DFT results

the reaction CHNC(CH3)NC* + O* → CNC(CH3)NC* + OH* on Ru(0001); r²SCAN+rVV10//rev-vdW-DF2 (remark: the same calculation in rev-vdW-DF2 missed its lab check); barrier height from the separately adsorbed reactants: 1.59 eV
elementary step CH2CC* + O* → CHCC* + OH* on Mo(110); r²SCAN+rVV10//rev-vdW-DF2 (remark: the same calculation in rev-vdW-DF2 missed its lab check); barrier height from the separately adsorbed reactants: 1.47 eV